With DFT-PBE, we obtain for In2AlAs3 [#8] (Cm-type ordering) a ρ_calc of 4.863 g/cm^3, an average nearest-neighbor distance of 2.557 Å, a lattice parameter along the a axis of 7.382 Å, a b-axis lattice constant of 12.79 Å, a unit cell dimension c of 7.385 Å and an interaxial angle β in the conventional cell of 109.4 deg.
Calculations on Ni [Im-3m] with DFT-PBE yield a ρ_calc of 8.872 g/cm^3, an average nearest-neighbor distance of 2.426 Å, a lattice parameter along the a axis of 2.801 Å and a ⟨d_NN⟩ (Ni site, 8-fold coordination) of 2.426 Å. As measured, Ni (Fm-3m) has a density of 8.8 g/cm³. As measured, Ni (bcc, Im-3m) has a = 2.82 Å (film, for GaAs(001), epitaxial on GaAs(001), grown at 170 K).
Calculations on Ga2SbAs3 [#44] with DFT-PBE yield a ρ_calc of 5.165 g/cm^3, an average nearest-neighbor distance of 2.556 Å, a lattice parameter along the a axis of 4.057 Å, a b-axis lattice constant of 14.49 Å, a unit cell dimension c of 5.316 Å and a ⟨d_NN⟩ (Sb site, 4-fold coordination) of 2.781 Å.
Calculations on cubic zirconium(IV) carbide with DFT-PBEsol yield a ρ_calc of 6.726 g/cm^3, an average nearest-neighbor distance of 2.336 Å, a lattice parameter along the a axis of 4.671 Å and a ⟨d_NN⟩ (Zr site, 6-fold coordination) of 2.336 Å. Measurements on ZrC (Fm-3m) find a density of 6.56 g/cm³ (fcc) and a = 4.698 Å (B1 (NaCl), MC_x).
Calculations on Bi2TiCoO6 [#225] with DFT-PBEsol yield a ρ_calc of 9.174 g/cm^3, an average nearest-neighbor distance of 2.057 Å, a lattice parameter along the a axis of 7.660 Å and a ⟨d_NN⟩ (Bi site, 12-fold coordination) of 2.708 Å.
With DFT-PBEsol, we obtain for CsAgO [#63] a ρ_calc of 4.874 g/cm^3, an average nearest-neighbor distance of 2.339 Å, a lattice parameter along the a axis of 5.711 Å, a b-axis lattice constant of 11.11 Å, a unit cell dimension c of 5.514 Å and a ⟨d_NN⟩ (Ag site, 2-fold coordination) of 2.035 Å. Experiment gives CsAgO (KAgO type, I-4) a density of 5.26 g/cm³ (X-ray density).
With DFT-PBEsol, we obtain for Sb5Al2P2As5 [R3m] a ρ_calc of 4.492 g/cm^3, an average nearest-neighbor distance of 2.580 Å, a lattice parameter along the a axis of 3.882 Å, a unit cell dimension c of 93.42 Å and a ⟨d_NN⟩ (Sb site, 4-fold coordination) of 2.860 Å.
With DFT-PBEsol, we obtain for FeSb [P63/mmc] (spins alternating (10-10) planes) a ρ_calc of 8.711 g/cm^3 and an average nearest-neighbor distance of 2.547 Å. When FeSb (hexagonal, P63/mmc) is measured, the density is 8.05 g/cm³ (X-ray diffraction).